Task: estimate the r2SCAN result for ScPdGa (Pnma).
Answer: shear modulus of elasticity 35 GPa and elastic modulus (E) 96 GPa

Q: What does r2SCAN give for rhombohedral Mn3FeSi4 (R3, no. 146)?
A: The shear modulus of elasticity is 113 GPa and the elastic modulus (E) is 282 GPa.

Q: What does r2SCAN give for triclinic K2In2B2P4O16(OH)2 (P-1, no. 2)?
A: The shear modulus of elasticity is 27 GPa and the elastic modulus (E) is 71 GPa.

Task: estimate the r2SCAN result for hexagonal Sc5MgAl3 (P6_3/mcm, no. 193).
Answer: shear modulus of elasticity 53 GPa and elastic modulus (E) 127 GPa